Calculated properties

Compound, Space group, Case, Theory, Absorption edge at α = 10 μm⁻¹ [eV], R(589 nm) [%], Refractive index at 589 nm, Extinction coefficient at 589 nm, Refractive index at 193 nm, Extinction coefficient at 193 nm
Sr2HfPtO6, Fm-3m, at 2.5 GPa, HSE06, 5.113, 12.63, 2.103, 0.000, 2.790, 0.478